Simulation summary

[r2SCAN+rVV10 on rev-vdW-DF2 geometries] pristine (111) facet of Ir, ordered monolayer of the carboxylic acid C13H23F3O2 (R-COOH → RCOO* + ½ H2, R = 12,12,12-trifluorododecyl), surface density 3.93 molecules per nm², 1 in each cell (remark: not checked against measurements): work function of the bare surface = 5.63 eV
[r2SCAN+rVV10] ruthenium (10-10) surface, bare before adsorption, with 17.4 × 10¹⁴ Cl atoms/cm² adsorbed, A = 0.92 nm² per surface cell (remark: a rebuilt layer, which a real surface needn't reach; from a provisional projection; its electronic state is in doubt; r2SCAN+rVV10's magnetism here may be an artefact): mean Cl-Ru ICOHP for added Cl bonded to 1 Ru = -3.71 eV, ⟨ICOBI⟩(Cl–Ru), added Cl, CN_Ru = 1 = 0.78
[rev-vdW-DF2] C2/RuAl(110) with mixed Al/Ru termination: d_min(C–Al), adsorbate C to surface Al = 1.97 Å, d_min(C–Ru), adsorbate C to surface Ru = 2.11 Å, length of the C–C bond in the adsorbed state = 1.34 Å
[HSE06 on r2SCAN geometries] amorphous In-Ga-Zn oxide (In:Ga:Zn = 1:1:2), O atom (bonded to 1 Ga and 3 Zn; to 1 Ga and 2 Zn without the defect; 2.44 Å from the defect) at an O vacancy with one H 2.4 Å away (charge -1; as H on metal; the missing O was bonded to 1 In, 1 Ga and 2 Zn; the metals nearest to the vacant site are Zn at 1.5 Å, Zn at 1.6 Å, In at 2.0 Å, Ga at 3.0 Å and Ga at 3.6 Å) (remark: such values missed their lab check; a learned potential made the glass; it may ionize in a larger cell; metals trap two of the electrons, and in HSE06 such forms are almost never as stable as charge +1; includes a lasting rearrangement of the glass): ¹⁷O quadrupole coupling C_Q (eQV_zz/h) = 2.79 MHz